DFT results

- Fm-3m ErSb(100) on Pm-3m RbGeI3(110): r2SCAN+rVV10 (remark: this method failed a lab check: work of separation) work of separation 0.39 J m⁻²
- In(101) (I4/mmm)/CaIr2P2(0001) (P3_221): r2SCAN+rVV10 (remark: this method failed a lab check: work of separation) work of separation 1.65 J m⁻²
- MnAl(001) (P4/mmm)/BaTiO3(11-20) (R3m): r2SCAN+rVV10 (remark: this method failed a lab check: work of separation) work of separation 1.73 J m⁻²
- P63/mmc Pt2B(0001) on Fm-3m CrN(100): r2SCAN+rVV10 (remark: this method failed a lab check: work of separation) work of separation 2.21 J m⁻²